Within r2SCAN+rVV10, the point defect Mn_Fe in CoFe [P-6m2, #187] (substituted fraction x = 1/18) is found to have an energy of substitution of 0.19 eV.
Within DFT-r2SCAN, the point defect Ag_Mn in PtMn [P4/mmm, #123] (substituted fraction x = 1/16) is found to have an energy of substitution of 1.49 eV.
Within r2SCAN+rVV10, the point defect Pt_In (site 1 of 2) in bixbyite In2O3 [Ia-3, #206] (substituted fraction x = 1/16) is found to have an energy of substitution of 4.16 eV.
The point defect Ga_Zn in RuRhZnSn [F-43m, #216] (substituted fraction x = 1/8) was studied in DFT-PBEsol, where its energy of substitution equals -0.48 eV.
Ti substituting for Hf in HfTaV2Ge2 [P4mm] (1 in 4) was studied in SevenNet-0 (machine-learned potential), where its energy of substitution equals 0.24 eV.
Within DFT-r2SCAN, the point defect Al_Sn (next to 2 Si and 2 Sn) in Sn4Ge3Si9 [Pm, #6] (substituted fraction x = 1/8) is found to have an energy of substitution of 0.05 eV.
Within optB88-vdW, the point defect Cd_In in MgTiPdIn [P4mm, #99] (substituted fraction x = 1/8) (remark: doubtful: it includes the strain energy of another functional's geometry) is found to have an energy of substitution of 0.03 eV.
Sn substituting for Si in akimotoite (MgSiO3) [R-3] (1 in 14) was studied in BEEF-vdW (remark: doubtful: it includes the strain energy of another functional's geometry), where its energy of substitution equals 4.13 eV.
Within SG4, the point defect Br_N in Ti2InN MAX phase (substituted fraction x = 1/8) is found to have an energy of substitution of 5.75 eV.
Within DFT-HSE06, the point defect Pt_Ru in pyrite-type RuO2 (substituted fraction x = 1/8) is found to have an energy of substitution of 1.44 eV.
Within optB86b-vdW, the point defect I_Se (site 2 of 4) in In5Ga3Se4S4 [P1, #1] (substituted fraction x = 1/8) (remark: doubtful: it includes the strain energy of another functional's geometry) is found to have an energy of substitution of 0.94 eV.
Within DFT-PBEsol, the point defect Bi_Ti in Ti2GaC MAX phase (substituted fraction x = 1/16) is found to have an energy of substitution of 5.16 eV.